First-principles data

Calculations on Sc5Ag4Si (P4/mmm) with DFT-HSE06 yield an enthalpy of formation of -0.35 eV per atom.

With WC, we obtain for RbAu₃S₂ (C2/m, monoclinic) (remark: doubtful: it includes the strain energy of another functional's geometry) an enthalpy of formation of -0.26 eV per atom.